DFT results

| Compound | Case | Functional | Remark | Trap level E_t − E_v (0/1−) [eV] | Trap depth E_c − E_t (0/1−) [eV] |
|---|---|---|---|---|---|
| sphalerite (ZnS) | Si(i) | HSE06 hybrid DFT | a lower state may be missing; the host's gap may be too narrow; this method missed its lab check | 2.95 | 0.42 |